DFT (r2SCAN) run on amorphous InGaZnO4, In atom (neighbours O at 2.06, 2.22, 2.31 and 2.41 Å; H at 1.88 Å; nearest metal Ga at 3.28 Å; 1.77 Å from the defect) at an O vacancy with one H 2.9 Å away (charge 0; as H on metal; the missing O was bonded to 3 In and 1 Ga; the metals nearest to the vacant site are In at 1.8 Å, In at 2.2 Å, Ga at 2.2 Å, In at 3.4 Å and In at 3.6 Å) (remark: a learned potential made the glass; it may ionize in a larger cell; this form is never the stable one in HSE06) finished: net s spin on the atom (in its PAW sphere) = 0.046 electrons, net p spin on the atom (in its PAW sphere) = 0.045 electrons, net d spin on the atom (in its PAW sphere) = 0.008 electrons